DFT results

CoPt (P4/mmm, tetragonal), (3,3) superlattice; EAM (force field) (remark: doubtful: it relaxed to a cell whose proportions differ from the given one's by over 8%); average volume per atom 12.8 Å³ per atom